Calculated properties

[rev-vdW-DF2] single Ir-for-Ni substitution 1.6 Å under the mixed Ni–Si termination of NiSi(010), crystal axes b, a, c in order of increasing length: z(Ir) − z(top atoms of clean surface) = -1.51 Å, Δr(Ir) relative to the lattice site = 0.14 Å, distance between Ir and the closest Si atom = 2.35 Å, distance between Ir and the closest Ni atom = 2.67 Å, Bader effective charge of Ir = -1.61 e, largest atomic displacement in the host lattice = 0.17 Å